InNi3La2Si4 in P-4m2 by r2SCAN meta-GGA => In 5s PDOS per atom integrated over occupied states 0.9, band center ε_5s − E_F of occupied In states -7.27 eV, In 5p PDOS per atom integrated over occupied states 2.2, band center ε_5p − E_F of occupied In states -4.46 eV, Si 3p PDOS per atom integrated over occupied states 2.9, band center ε_3p − E_F of occupied Si states -3.34 eV
Cd3Rb2O4 in C2/c by r2SCAN meta-GGA => Rb 4p PDOS per atom integrated over occupied states 6.0, occupied Rb 4p band center relative to the valence band maximum -10.25 eV, Cd 4d PDOS per atom integrated over occupied states 9.9, occupied Cd 4d band center relative to the valence band maximum -6.71 eV, O 2p PDOS per atom integrated over occupied states 5.3, occupied O 2p band center relative to the valence band maximum -1.47 eV
Zn3Ir2RhY3 in P-62m by r2SCAN meta-GGA => Zn 3d PDOS per atom integrated over occupied states 10, band center ε_3d − E_F of occupied Zn states -7.26 eV
CrMn3Se8 in R-3m by r²SCAN+rVV10 => Mn 3d PDOS per atom integrated over occupied states 5.3, band center ε_3d − E_F of occupied Mn states -3.46 eV, Cr 3d PDOS per atom integrated over occupied states 4.8, band center ε_3d − E_F of occupied Cr states -2.13 eV, Se 4p PDOS per atom integrated over occupied states 4.5, band center ε_4p − E_F of occupied Se states -2.97 eV
NdPO4 in P6222 by r2SCAN meta-GGA => Nd 5d PDOS per atom integrated over occupied states 1.1, occupied Nd 5d band center relative to the valence band maximum -3.02 eV, P 3p PDOS per atom integrated over occupied states 1.0, occupied P 3p band center relative to the valence band maximum -4.71 eV, O 2p PDOS per atom integrated over occupied states 5.0, occupied O 2p band center relative to the valence band maximum -2.39 eV
Ta2WTe4Se2 in P3m1 by r²SCAN+rVV10 => Ta 5d PDOS per atom integrated over occupied states 4.1, band center ε_5d − E_F of occupied Ta states -2.33 eV, W 5d PDOS per atom integrated over occupied states 4.9, band center ε_5d − E_F of occupied W states -3.24 eV, Te 5s PDOS per atom integrated over occupied states 1.8, band center ε_5s − E_F of occupied Te states -11.13 eV
AlZn4Mg in Immm by r2SCAN meta-GGA => Zn 3d PDOS per atom integrated over occupied states 10, band center ε_3d − E_F of occupied Zn states -7.94 eV, Al 3p PDOS per atom integrated over occupied states 3.3, band center ε_3p − E_F of occupied Al states -4.16 eV
GaCu3Sc2 in Fmmm by r2SCAN meta-GGA => Ga 4p PDOS per atom integrated over occupied states 2.9, band center ε_4p − E_F of occupied Ga states -2.53 eV
In2PbNaBr6 in R3 by r²SCAN+rVV10 => Pb 6s PDOS per atom integrated over occupied states 2.0, occupied Pb 6s band center relative to the valence band maximum -8.33 eV, Pb 6p PDOS per atom integrated over occupied states 1.3, In 5s PDOS per atom integrated over occupied states 1.7, occupied In 5s band center relative to the valence band maximum -3.78 eV, In 5p PDOS per atom integrated over occupied states 1.1
In2Ni4LaCa2 in C2/m by r2SCAN meta-GGA => In 5s PDOS per atom integrated over occupied states 1.4, band center ε_5s − E_F of occupied In states -6.10 eV, In 5p PDOS per atom integrated over occupied states 2.7, band center ε_5p − E_F of occupied In states -2.41 eV
In7Cu5Sc in Imm2 by r2SCAN meta-GGA => In 5p PDOS per atom integrated over occupied states 2.3, band center ε_5p − E_F of occupied In states -3.89 eV
Au3Na2RbAs2 in R-3m by r²SCAN+rVV10 => Rb 4p PDOS per atom integrated over occupied states 6.0, occupied Rb 4p band center relative to the valence band maximum -12.00 eV, Au 5d PDOS per atom integrated over occupied states 9.7, occupied Au 5d band center relative to the valence band maximum -4.53 eV, As 4s PDOS per atom integrated over occupied states 1.8, occupied As 4s band center relative to the valence band maximum -10.82 eV